Cs₃KHf₂O₆ in Ama2, orthorhombic, temperature: 300 by HSE06 -> κ_L along the highest-κ_L direction (BTE, HSE06, 300 K) 1.23 W m-1 K-1, directionally averaged lattice thermal conductivity κ_L of the isotopically pure crystal at 300 K from the HSE06 phonon BTE 0.75 W m-1 K-1, four-phonon scattering rate normalized to the total rate for heat-carrying phonons at 300 K (BTE at the HSE06 level) 21.0 %, HSE06 BTE mean free path Λ_50 at 50% thermal conductivity accumulation at 300 K 1.6 nm, BTE-calculated a-axis lattice thermal conductivity κ_L at T = 300 K at the HSE06 level 1.23 W m-1 K-1, HSE06 phonon thermal conductivity in the b direction at 300 K from Boltzmann transport theory 0.47 W m-1 K-1